DFT results

At the r²SCAN level, Na impurity in W (wolfram) in Pm-3n, #223 (remark: this method missed its lab check on differences between solutes) shows an equilibrium activation energy for diffusion by the vacancy mechanism, relative to its most stable site of 6.18 eV.